DFT results

## Cs2FeAs2 (Ibam)
r²SCAN results
ρ_calc: 4.41 g/cm^3
decomposition energy ΔEd (compound minus competing phases): 46 meV per atom
cohesive energy: 2.78 eV per atom
DOS at EF: 0.43 per eV per atom

## 211 MAX phase Ta2AlC
GGA-PBE results
ρ_calc: 11.51 g/cm^3
decomposition energy ΔEd (compound minus competing phases): -7 meV per atom
cohesive energy: 7.43 eV per atom
DOS at EF: 0.35 per eV per atom
lab value: density 11.82 g/cm³

## PdICl (No. 7)
r²SCAN+rVV10 results
ρ_calc: 5.54 g/cm^3
decomposition energy ΔEd (compound minus competing phases): 30 meV per atom
cohesive energy: 2.84 eV per atom

## Mn2TiO4 (I-42d)
r²SCAN+U results
ρ_calc: 3.85 g/cm^3
decomposition energy ΔEd (compound minus competing phases): 65 meV per atom
lab value: Mn2TiO4 (phase not stated): density 4.5 g/cm³

## TcMnP (No. 62)
r²SCAN results
ρ_calc: 7.31 g/cm^3
cohesive energy: 4.87 eV per atom
DOS at EF: 0.35 per eV per atom

## Bi2Te3 (Fddd)
GGA-PBE results
ρ_calc: 7.02 g/cm^3
decomposition energy ΔEd (compound minus competing phases): 161 meV per atom
cohesive energy: 2.54 eV per atom
DOS at EF: 0.39 per eV per atom
lab value: Bi2Te3 (R-3m): cohesive energy 2.34 eV per atom (heats of formation); Bi2Te3 (tellurobismuthite, Bi2Te2S type, R-3m): density 7.862 g/cm³ (298 K, X-ray diffraction)

## Ti5PtSb3 (No. 193)
r²SCAN results
ρ_calc: 8.15 g/cm^3
cohesive energy: 4.74 eV per atom
DOS at EF: 0.594 per eV per atom

## Li4CaCdO4 (No. 164)
r²SCAN+rVV10 results
ρ_calc: 3.99 g/cm^3
decomposition energy ΔEd (compound minus competing phases): 23 meV per atom
cohesive energy: 4.25 eV per atom